According to r2SCAN+D3(BJ), ZrHfS<sub>4</sub> (space group P2/m, No. 10) (under uniaxial strain of -1% in the [010] direction) (remark: without LO-TO splitting) has a top zone-centre optical mode of 349 cm^-1.
According to HSEsol, PbSnS2 (space group C2/m) has a volume per atom of 24.7 Å³ per atom.
According to r2SCAN+rVV10+SOC, Ge<sub>7</sub>C<sub>3</sub> (space group Imm2, No. 44) has a formation energy of 0.52 eV per atom.
At the HSE level, TiAl<sub>2</sub>MgO<sub>6</sub> (space group R3, No. 146) (under uniaxial strain of -3.6% in the [0001] direction) shows a lowest q = 0 optical phonon frequency ν<sub>opt</sub> (minus sign if imaginary) of 263.1 cm^-1.